First-principles data

orthorhombic ordered Hf0.5Ti0.5Pd2 [Cmmm, #65] was studied in r2SCAN, where its near-Fermi-level density of states (DOS, window half-width ≈ 0.4 eV) equals 0.576 states/eV per atom and its mixing energy relative to TiPd2 and HfPd2 in the I4/mmm structure equals 9.853 meV per atom.